DFT results

At the r2SCAN meta-GGA level, Hf2TiN3 (P63mc) shows a ΔEf of -1.88 eV/atom.
According to r2SCAN meta-GGA, Zr₂Se₃ (C2/m, #12) has a ΔEf of -1.58 eV/atom.
According to r2SCAN meta-GGA, Li₂Ni₃Zn₄ (P3̄m1, #164) has a ΔEf of -0.19 eV/atom.
According to r2SCAN meta-GGA, sodium peroxide (Na₂O₂) (P6̄2m, #189) has a ΔEf of -1.20 eV/atom. As measured, it has a formation enthalpy of -521 kJ/mol.
At the r2SCAN meta-GGA level, perovskite GdTiO₃ shows a ΔEf of -3.49 eV/atom.
At the r2SCAN meta-GGA level, Rb₂KAsF₆ (Fm3̄m, #225) shows a ΔEf of -2.66 eV/atom.
According to r2SCAN meta-GGA, Th₃Bi₂N₂ (C2/m, #12) has a ΔEf of -1.49 eV/atom.
According to r2SCAN meta-GGA, NaGaSi₂O₆ clinopyroxene has a ΔEf of -2.69 eV/atom.
At the r2SCAN+rVV10 level, Cs2SiCl6 (Fm-3m) shows a ΔEf of -1.89 eV/atom.
At the r2SCAN meta-GGA level, Sr₂NiIrO₆ (I4/m, #87) shows a ΔEf of -1.93 eV/atom.
At the r2SCAN meta-GGA level, NaSbSe₂ (R3̄m, #166) shows a ΔEf of -0.72 eV/atom.
According to HSE06+D3, P₄O₇Se (P2₁/c, #14) has a ΔEf of -1.61 eV/atom.
According to DFT (PBEsol), FeB-type thorium monosilicide has a ΔEf of -0.72 eV/atom. In the lab, it shows a formation enthalpy of -128 kJ/mol (orthorhombic, 298 K).
According to r2SCAN meta-GGA, calcium zirconium borate (CaZr(BO₃)₂) (R3̄, #148) has a ΔEf of -3.17 eV/atom.
At the r2SCAN meta-GGA level, AgAlTeSe (I2₁2₁2₁, #24) shows a ΔEf of -0.57 eV/atom.
At the r2SCAN meta-GGA level, Sc₄SiS₂ (Cmc2₁, #36) shows a ΔEf of -1.49 eV/atom.
According to r2SCAN meta-GGA, Y₂AuP (Cmcm, #63) has a ΔEf of -1.38 eV/atom.
According to r2SCAN+rVV10, Mg₂Al₂Te₂S₃ (P3̄m1, #164) has a ΔEf of -1.16 eV/atom.
According to r2SCAN meta-GGA, Gd₂CoSn₄ (Pnma, #62) has a ΔEf of -0.52 eV/atom.
At the r2SCAN meta-GGA level, CuCd2GaSe4 (I-42m) shows a ΔEf of -0.65 eV/atom.
At the r2SCAN meta-GGA level, Cu₂CrTe₃ (C2/m, #12) shows a ΔEf of -0.23 eV/atom.
According to r2SCAN meta-GGA, Mg₄ZnO₅ (I4/m, #87) has a ΔEf of -2.69 eV/atom.
At the r2SCAN meta-GGA level, Sr₃Sc₂O₆ (I4/mmm, #139) shows a ΔEf of -3.37 eV/atom.
At the r2SCAN meta-GGA level, MnP-type tungsten phosphide shows a ΔEf of -0.39 eV/atom.